First-principles data

Calculations on the (110) surface plane of tetragonal ordered Ta$_{0.5}$Nb$_{0.5}$C [P4/mmm] (4.5 Å thick film) with DFT-LDA yield a density of states within about 0.2 eV of the Fermi energy of 0.405 states/eV per atom.

Calculations on the (110) surface of CoTi [Pm-3m] (16.6 Å film) with DFT (PBEsol) (remark: doubtful) yield a density of states within about 0.2 eV of the Fermi energy of 0.950 states/eV per atom.